Calculated properties

formula, symmetry, system, functional, remark, result, expt.
Zr2AsTe2, R-3m, -, r²SCAN+D4, -, E_form -1.19 eV/atom, -
LiNbO3-type PbNiO3, -, -, r²SCAN+U, -, bulk modulus B0 151 GPa, -
ScHf3Zr2(21-31) surface, P-62m, -, DFT (r2SCAN), -, surface energy γ 1.89 J m⁻², -
ZrTi5N4, C2/m, -, DFT (r2SCAN), -, average volume per atom 11.9 Å3/atom, -
La16Bi15InO48, R3, -, B3LYP, -, E_form -2.43 eV/atom, -
Na3GeTe3, P21/c, -, r²SCAN+rVV10, -, bulk modulus B0 20 GPa, -
CaZnBi2(105) surface, I4/mmm, -, DFT (r2SCAN), -, surface energy γ 0.40 J m⁻², -
Ca4MgO5, I4, -, r²SCAN+rVV10, -, self-trapped hole (STH) binding energy 0.418 eV; ε_STH − ε_VBM 1.46 eV, -
Ta2Pt3Se8, Pbam, -, hybrid DFT (HSE06), -, calculated smallest direct gap 1.22 eV; calculated band-gap energy (incl. SOC) 1.08 eV, -
Ti5Ir, C2/m, -, DFT (r2SCAN), -, E_form -0.42 eV/atom, -
Cr2GeC MAX phase, P63/mmc, -, DFT (r2SCAN), -, max. atomic moment 1.94 μB; volume magnetization μ0M 0.00 T; magnitude of the spin polarization at the Fermi level 0.00 %; magnetic energy difference ΔE = E_other − EFM (lowest-energy other order) -52 meV per magnetic atom, -
YZrN2, R-3m, B in an interstitial position, DFT (r2SCAN), -, B-induced change in net cell magnetic moment (one atom added) 0.00 μB, -
Hf4Ni15Al, P4/mmm, -, r²SCAN+rVV10, the magnetic order is undecided, magnetization M 0.01 μB per atom, -
LiAg3Ga20S32, I-42m, -, hybrid DFT (HSE06), -, calculated band gap Eg 2.40 eV, -
Ca2GeO4, Pnma, -, DFT (r2SCAN), -, density 3.56 g cm⁻³; E_hull (compound itself excluded from the hull) -34 meV atom⁻¹; cohesion energy 5.58 eV/atom, "density = 3.53 g/cm³ (γ, olivine type)"
TiGaAl2, I4/mmm, -, DFT (r2SCAN), -, average volume per atom 15.6 Å3/atom, -